DFT results

According to r2SCAN+rVV10, BaMgBiBr (P-3m1) has a calculated smallest valence-to-conduction band separation at the same k-point of 1.71 eV.
At the HSE06 level, CsSiI<sub>3</sub> (R3m) shows a calculated smallest valence-to-conduction band separation at the same k-point of 0.67 eV.
According to HSE06, CdAl<sub>2</sub>SeS<sub>3</sub> (P2<sub>1</sub>) has a calculated smallest valence-to-conduction band separation at the same k-point of 3.66 eV.
At the HSE06 level, ordered Cs<sub>0.5</sub>K<sub>0.5</sub>F (Fd-3m) shows a calculated smallest valence-to-conduction band separation at the same k-point of 7.50 eV and a crystallographic density D<sub>x</sub> of 3.72 g/cm3.
At the r2SCAN level, lithium bismuthide (Li<sub>3</sub>Bi) (P6<sub>3</sub>/mmc) shows a calculated smallest valence-to-conduction band separation at the same k-point of 1.26 eV.
At the r2SCAN+U level, cubic perovskite potassium nickel trifluoride shows a calculated smallest valence-to-conduction band separation at the same k-point of 5.11 eV. Experiment gives it a band gap of 6.2 eV (cubic perovskite, approximate value).
According to HSE06, magnesium chloride (MgCl<sub>2</sub>) (P-62m) has a calculated smallest valence-to-conduction band separation at the same k-point of 4.80 eV. Experiment gives MgCl2 (R-3m) a band gap of 9.2 eV.
According to HSE06, Cs<sub>2</sub>AgCuO<sub>2</sub> (Fmmm) has a calculated smallest valence-to-conduction band separation at the same k-point of 2.58 eV.
At the PBE0 level, RbTl<sub>4</sub>F<sub>5</sub> (C2) shows a calculated smallest valence-to-conduction band separation at the same k-point of 5.35 eV and a crystallographic density D<sub>x</sub> of 5.07 g/cm3.
According to HSE06, Pd<sub>3</sub>Se<sub>2</sub>S<sub>4</sub> (C2/c) has a calculated smallest valence-to-conduction band separation at the same k-point of 2.02 eV.
At the HSE06 level, Cs<sub>2</sub>CdS<sub>2</sub> (Ibam) shows a calculated smallest valence-to-conduction band separation at the same k-point of 3.33 eV.
At the HSE06 level, Mg2Pb (Fm-3m) shows a calculated smallest valence-to-conduction band separation at the same k-point of 0.70 eV.